Within r²SCAN+rVV10, non-crystalline 58.8Y2O3-9.2Al2O3-16.8ZrO2-15.1HfO2 (mol%) (remark: a learned potential made the glass) is found to have a clamped-ion relative permittivity of 3.93 and a static dielectric constant κ of 18.5.
non-crystalline 71.3ZnO-9.8Ga2O3-13.8SiO2-5.2In2O3 (mol%) was studied in r²SCAN+rVV10 (remark: a learned potential made the glass), where its clamped-ion relative permittivity equals 3.72 and its static dielectric constant κ equals 12.1.
Within r²SCAN+rVV10, non-crystalline 73.9Ta2O5-26.1WO3 (mol%) (remark: a learned potential made the glass) is found to have a clamped-ion relative permittivity of 4.07 and a static dielectric constant κ of 20.3.
non-crystalline Ge25Sb25Se50 was studied in r²SCAN+rVV10 (remark: a learned potential made the glass), where its clamped-ion relative permittivity equals 12.6 and its static dielectric constant κ equals 27.4.
Within r²SCAN+rVV10, non-crystalline Ge37As23Se40 (remark: a learned potential made the glass) is found to have a clamped-ion relative permittivity of 11.2 and a static dielectric constant κ of 18.0.
Within r²SCAN+rVV10, non-crystalline 76.5SiO2-18.5P2O5-4.9Y2O3 (mol%) (remark: a learned potential made the glass) is found to have a clamped-ion relative permittivity of 2.30 and a static dielectric constant κ of 4.67.
Within r²SCAN+rVV10, non-crystalline Ge17Se74Te9 (remark: a learned potential made the glass) is found to have a clamped-ion relative permittivity of 7.88 and a static dielectric constant κ of 12.6.
Within r²SCAN+rVV10, non-crystalline 91.3SiO2-5.4Al2O3-3.3B2O3 (mol%) (remark: a learned potential made the glass) is found to have a clamped-ion relative permittivity of 2.18 and a static dielectric constant κ of 4.03.
Within r²SCAN+rVV10, non-crystalline Zr0.57Mg0.29La0.14O0.656N0.656 (remark: a learned potential made the glass) is found to have a clamped-ion relative permittivity of 5.65 and a static dielectric constant κ of 24.5.
Within r²SCAN+rVV10, non-crystalline Ge35Se36Te29 (remark: a learned potential made the glass) is found to have a clamped-ion relative permittivity of 10.5 and a static dielectric constant κ of 20.0.
Within r²SCAN+rVV10, non-crystalline B0.53Si0.47O0.779N0.637 (remark: a learned potential made the glass) is found to have a clamped-ion relative permittivity of 2.78 and a static dielectric constant κ of 4.84.
amorphous Si86Mg14 oxynitride with 20% N was studied in r²SCAN+rVV10 (remark: a learned potential made the glass), where its clamped-ion relative permittivity equals 2.59 and its static dielectric constant κ equals 5.41.
Within r²SCAN+rVV10, non-crystalline 47.3SnO2-34.3ZnO-10.7Al2O3-7.7Ga2O3 (mol%) (remark: a learned potential made the glass) is found to have a clamped-ion relative permittivity of 3.85 and a static dielectric constant κ of 13.3.
amorphous Zr56Hf37La7 oxynitride with 35% N was studied in r²SCAN+rVV10 (remark: a learned potential made the glass), where its clamped-ion relative permittivity equals 5.70 and its static dielectric constant κ equals 26.4.
Within r²SCAN+rVV10, non-crystalline 88.3TiO2-7.3La2O3-4.5Nb2O5 (mol%) (remark: a learned potential made the glass) is found to have a clamped-ion relative permittivity of 5.38 and a static dielectric constant κ of 30.7.
Within r²SCAN+rVV10, non-crystalline Si65H35 (mass density 2.146 g cm⁻³) (remark: a learned potential made the glass) is found to have a clamped-ion relative permittivity of 12.2 and a static dielectric constant κ of 14.0.
amorphous Sn69Zn31 oxide was studied in r²SCAN+rVV10 (remark: a learned potential made the glass), where its clamped-ion relative permittivity equals 4.24 and its static dielectric constant κ equals 14.0.
amorphous As50Se34Te16 was studied in r²SCAN+rVV10 (remark: a learned potential made the glass), where its clamped-ion relative permittivity equals 10.8 and its static dielectric constant κ equals 15.1.
Within r²SCAN+rVV10, non-crystalline 69ZnO-26HfO2-5SiO2 (mol%) (remark: a learned potential made the glass) is found to have a clamped-ion relative permittivity of 3.98 and a static dielectric constant κ of 15.9.
Within r²SCAN+rVV10, non-crystalline 69.6SnO2-24.2In2O3-6.2SiO2 (mol%) (remark: a learned potential made the glass) is found to have a clamped-ion relative permittivity of 4.25 and a static dielectric constant κ of 14.9.
Within r²SCAN+rVV10, amorphous Si66Zr19Mg15 oxynitride with 35% N (remark: a learned potential made the glass) is found to have a clamped-ion relative permittivity of 3.50 and a static dielectric constant κ of 9.81.
non-crystalline Ge19Se49S32 was studied in r²SCAN+rVV10 (remark: a learned potential made the glass), where its clamped-ion relative permittivity equals 5.63 and its static dielectric constant κ equals 6.94.
non-crystalline Ge40S32Se28 was studied in r²SCAN+rVV10 (remark: a learned potential made the glass), where its clamped-ion relative permittivity equals 7.30 and its static dielectric constant κ equals 12.9.
Within r²SCAN+rVV10, non-crystalline Si15B22N31H32 (mass density 2.492 g cm⁻³) (remark: a learned potential made the glass) is found to have a clamped-ion relative permittivity of 4.62 and a static dielectric constant κ of 8.80.